Pb2NiPuO8 [Cmmm]
functional: r2SCAN+U
calculated VBM–CBM gap: 1.50 eV

CaZn2(O2)(PO4)2 [C2/c]
functional: HSE06 hybrid DFT
calculated VBM–CBM gap: 3.45 eV